| Formula | Symmetry | Method | Frohlich constant for electrons | Average LO phonon energy [meV] |
|---|---|---|---|---|
| Li2Ba3V2O7Cl4 | C2/m, no. 12 | r²SCAN | 14.3 | 31 |